DFT results

## hexagonal Zr2VC (space group P63/mmc), on the lattice of Zr2AlC
GGA-PBEsol results
DOS within ~0.2 eV of EF: 1.070 states/eV per atom
degree of spin polarisation around EF: 40.77 %
maximum local spin moment: 1.276 μ_B

## orthorhombic NdOBr (space group Cmme)
r²SCAN results
maximum local spin moment: 2.686 μ_B